We ran DD-PBE0 on HSE06 geometries on a silicon antisite on the carbon site adjacent to substitutional titanium on the silicon site (Si_C–Ti_Si) in 4H-silicon carbide (4H polytype, charge -1, spin 1/2, on the quasi-cubic site of C and the quasi-cubic site of Si, about Cs symmetry, nucleus: C with 4 Si at 1.87 to 1.89 Å, 3.99 Å from the atom with the most spin, mean of 2 alike) and found that its isotropic ¹³C hyperfine coupling constant is 25.0 MHz, its ¹³C anisotropic hyperfine parameter b (A∥ = a + 2b) is 1.05 MHz and its ∫(ρ↑ − ρ↓) dV over the atom's Voronoi cell is 0.013 electrons.